Simulation summary

According to MACE-MPA-0+D3(BJ) (machine-learned potential), TiZrBr8 (space group P2, No. 3) (on the lattice of HfZrBr8) has a lowest zone-center optical phonon frequency (negative if imaginary) of 27.72 cm^-1.
At the AM05 level, Zn3MgSe3Te (space group P3m1, No. 156) shows a lowest zone-center optical phonon frequency (negative if imaginary) of 33.16 cm^-1.